{"formula": "Co2MnAl", "sg": "Fm-3m", "case": "(110) surface", "xc": "DFT-r2SCAN", "remark": "on (110), next to Mn", "dissociation barrier of adsorbed H2 (r2SCAN) [eV]": 0.00, "E_TS(H2 dissociation, r²SCAN) [eV]": -0.11}
{"formula": "Ba6GeO2", "sg": "C2/m", "case": "(001) surface", "xc": "DFT-r2SCAN", "remark": "on (001), nearest to Ba", "dissociation barrier of adsorbed H2 (r2SCAN) [eV]": 0.08, "kinetic barrier to dissociative adsorption of H2 gas with the r2SCAN meta-GGA [eV]": 0.038, "adsorption energy ΔE_ads of H2 dissociated into neighboring fragments, calculated with r2SCAN [eV]": -1.41, "E_TS(H2 dissociation, r²SCAN) [eV]": 0.00}
{"formula": "BaMg5Cu2(1 0 3) surface", "sg": "#71", "xc": "DFT-r2SCAN", "remark": "on (103), next to Ba and Cu", "dissociation barrier of adsorbed H2 (r2SCAN) [eV]": 0.24, "kinetic barrier to dissociative adsorption of H2 gas with the r2SCAN meta-GGA [eV]": 0.175, "E_TS(H2 dissociation, r²SCAN) [eV]": 0.18}
{"formula": "ScMg2Ni(0 0 1) surface", "sg": "#139", "xc": "DFT-r2SCAN", "remark": "on the ScMg side of (001), next to Sc", "dissociation barrier of adsorbed H2 (r2SCAN) [eV]": 0.28, "kinetic barrier to dissociative adsorption of H2 gas with the r2SCAN meta-GGA [eV]": 0.159, "E_TS(H2 dissociation, r²SCAN) [eV]": 0.16}
{"formula": "Ba2CuO3", "sg": "Immm", "case": "(001) surface", "xc": "DFT-r2SCAN", "remark": "on (001), nearest to Ba and O", "dissociation barrier of adsorbed H2 (r2SCAN) [eV]": 0.18, "E_TS(H2 dissociation, r²SCAN) [eV]": 0.07}
{"formula": "AgCuGa2O4(11-20) surface", "sg": "#187", "xc": "DFT-r2SCAN", "remark": "on (11−20), next to Ag and O", "dissociation barrier of adsorbed H2 (r2SCAN) [eV]": 0.71, "kinetic barrier to dissociative adsorption of H2 gas with the r2SCAN meta-GGA [eV]": 0.605, "E_TS(H2 dissociation, r²SCAN) [eV]": 0.61}
{"formula": "BaZnBi2(1 0 5) surface", "sg": "#139", "xc": "DFT-r2SCAN", "remark": "on the Bi side of (105), next to Ba and Bi", "dissociation barrier of adsorbed H2 (r2SCAN) [eV]": 0.86, "kinetic barrier to dissociative adsorption of H2 gas with the r2SCAN meta-GGA [eV]": 0.715, "adsorption energy ΔE_ads of H2 dissociated into neighboring fragments, calculated with r2SCAN [eV]": 0.55, "E_TS(H2 dissociation, r²SCAN) [eV]": 0.71}
{"formula": "Ca2Ga2O5", "sg": "Ima2", "case": "(010) surface", "xc": "DFT-r2SCAN", "remark": "on (010), nearest to Ga and O", "dissociation barrier of adsorbed H2 (r2SCAN) [eV]": 0.35, "kinetic barrier to dissociative adsorption of H2 gas with the r2SCAN meta-GGA [eV]": 0.238, "E_TS(H2 dissociation, r²SCAN) [eV]": 0.24}
{"formula": "AgMg2InSe4", "sg": "Cm", "case": "(010) surface", "xc": "DFT-r2SCAN", "remark": "on (010), next to In and Se", "dissociation barrier of adsorbed H2 (r2SCAN) [eV]": 0.88, "kinetic barrier to dissociative adsorption of H2 gas with the r2SCAN meta-GGA [eV]": 0.736, "adsorption energy ΔE_ads of H2 dissociated into neighboring fragments, calculated with r2SCAN [eV]": 0.48, "E_TS(H2 dissociation, r²SCAN) [eV]": 0.74}
{"formula": "Sr2ZnSn3(10-14) surface", "sg": "#194", "xc": "DFT-r2SCAN", "remark": "on (10−14), next to Sr and Zn", "dissociation barrier of adsorbed H2 (r2SCAN) [eV]": 0.27, "kinetic barrier to dissociative adsorption of H2 gas with the r2SCAN meta-GGA [eV]": 0.155, "adsorption energy ΔE_ads of H2 dissociated into neighboring fragments, calculated with r2SCAN [eV]": -0.38, "E_TS(H2 dissociation, r²SCAN) [eV]": 0.16}
{"formula": "TaGe2(11-21) surface", "sg": "#180", "xc": "DFT-r2SCAN", "remark": "on (11−21), next to Ta", "dissociation barrier of adsorbed H2 (r2SCAN) [eV]": 0.44, "E_TS(H2 dissociation, r²SCAN) [eV]": -0.13}
{"formula": "CaNb3O6(1 0 1) surface", "sg": "#71", "xc": "DFT-r2SCAN", "remark": "on (101), next to Nb", "dissociation barrier of adsorbed H2 (r2SCAN) [eV]": 0.57, "kinetic barrier to dissociative adsorption of H2 gas with the r2SCAN meta-GGA [eV]": 0.489, "adsorption energy ΔE_ads of H2 dissociated into neighboring fragments, calculated with r2SCAN [eV]": -0.44, "E_TS(H2 dissociation, r²SCAN) [eV]": 0.49}